| formula | symmetry | theory | remark | result |
|---|---|---|---|---|
| BaSn3Te4 | Cmmm, #65 | HSE06 + SOC | - | thermoelectric power of the undoped crystal parallel to the c axis at room temperature 351 μV K⁻¹; thermoelectric power of the undoped crystal parallel to the c axis at 600 K 152 μV K⁻¹; thermoelectric power of the undoped crystal parallel to the c axis at 900 K 25 μV K⁻¹ |
| Mo2S2Se4W | P3m1, #156 | r²SCAN + SOC | The undoped crystal's own electrons and holes change the coefficient by 10 μV/K or more up to 10¹⁹ per cm³ at 900 K, and the second set's often at heavier doping and lower temperature too. Those values hang on the gap, and on giving electrons and holes the same relaxation time. r2SCAN usually makes a gap too narrow. HSE06 gives these bands a gap of 1.13 eV | S_undoped(600 K) -308 μV K⁻¹; S_undoped(900 K) -214 μV K⁻¹ |
| Br10NiY6 | P-1, #2 | r²SCAN + SOC | The undoped crystal's own electrons and holes change the coefficient by 10 μV/K or more up to 10¹⁹ per cm³ at 600 K and up to 10²⁰ at 900 K, and the second set's often at heavier doping and lower temperature too. Those values, of which some even have their sign reversed, hang on the gap, and on giving electrons and holes the same relaxation time. r2SCAN usually makes a gap too narrow. HSE06 gives these bands a gap of 0.86 eV | S_undoped(300 K) -364 μV K⁻¹; S_undoped(600 K) -291 μV K⁻¹; S_undoped(900 K) -257 μV K⁻¹ |
| O8Pt3Zn2 | C2/m, #12 | r²SCAN + SOC | - | S_undoped(900 K) -506 μV K⁻¹ |
| Bi2FO4Y | P4/mmm, #123 | r²SCAN + SOC | - | S_undoped(900 K) -482 μV K⁻¹ |
| Ga2SrTe4 | I422, #97 | HSE06 + SOC | - | S_undoped(600 K) -234 μV K⁻¹; S_undoped(900 K) -199 μV K⁻¹ |
| In3Sc2Se6Y | C2/m, #12 | r²SCAN + SOC | The undoped crystal's own electrons and holes change the coefficient by 10 μV/K or more up to 10¹⁸ per cm³ at 600 K and up to 10¹⁹ at 900 K, and the second set's often at heavier doping and lower temperature too. Those values hang on the gap, and on giving electrons and holes the same relaxation time. r2SCAN usually makes a gap too narrow | S_undoped(300 K) 455 μV K⁻¹; S_undoped(600 K) 235 μV K⁻¹; S_undoped(900 K) 169 μV K⁻¹ |
| antiperovskite potassium auride oxide | - | r²SCAN + SOC | The undoped crystal's own electrons and holes change the coefficient by 10 μV/K or more up to 10¹⁹ per cm³ at 600 K and up to 10²⁰ at 900 K, and the second set's often at heavier doping and lower temperature too. Those values, of which some even have their sign reversed, hang on the gap, and on giving electrons and holes the same relaxation time. r2SCAN usually makes a gap too narrow. HSE06 gives these bands a gap of 1.39 eV | S_undoped(600 K) -364 μV K⁻¹; S_undoped(900 K) -248 μV K⁻¹ |